Simulation summary

crystal & case & method & remark & O K-edge XANES peak height (absolute cross section, peak 1 of 3) [Mb] & O K-edge XANES peak height (absolute cross section, 2nd of 3 peaks) [Mb] & oxygen K-edge X-ray absorption cross section at peak 3 of 3 [Mb] \\
\hline
amorphous InGaZnO4 of low density (5.53 g/cm³) & O atom (neighbours Ga at 1.79 Å (which has 4 O), Ga at 1.85 Å (5 O), Zn at 1.98 Å (4 O)), defect-free, quenched sample 8, 1 eV broadening, energy scale calibrated to ZnO's measured peak & r2SCAN with a full core hole & not checked against measurements; a learned potential made the glass & 1.02 & 1.05 & 0.44 \\